Simulation summary

Q: What does a hydrogen-like model (on r2SCAN+rVV10's band mass) give for a lanthanum-for-barium substitution (La_Ba) in BaHfTe3 [#62] (remark: a hydrogen-like estimate)?
A: The donor energy level below the bottom of the conduction band is 0.00 eV and the depth ΔE of the deepest defect level from the closer of Ec and Ev is 0.00 eV.

Task: estimate the DFT-r2SCAN result for MoRe3Si4 [#146].
Answer: net spin moment 0.00 μB/atom

Task: estimate the DFT-HSE06 result for LiGaSi5As6 [P31m].
Answer: calculated minimum direct energy gap 1.75 eV

Q: What does r2SCAN's bands fitted to HSE06's (with spin-orbit coupling) give for PbSnS2 [P21/m] (temperature: 600, bands: hse06, carriers: electrons, doping: 19)?
A: The bandgap of the input band structure (HSE06 with SOC) is 1.29 eV.

Task: estimate the r2SCAN0, of the electrons alone, at long wavelengths result for HgSiO3 [#176].
Answer: Δn 0.199 and n 1.579

Task: estimate the DFT-PBEsol result for a (102)-oriented surface of RuIr2ZnGa2Ge2 [#34] (remark: may be polar).
Answer: surface energy σ 1.89 J m⁻²

Q: What does r2SCANh give for Li3Sm3Te2O12 [#230]?
A: The optical dielectric constant is 3.46, the lowest optical phonon frequency at Γ is 72 cm^-1 and the max. Gamma-point phonon frequency (incl. LO/TO splitting) is 750 cm^-1.

Q: What does PBE0 give for hafnium oxide (HfO2) [#62]?
A: The calculated bandgap is 7.04 eV.
Experimentally, HfO2 (monoclinic, P21/c) has a band gap of 5.7 eV.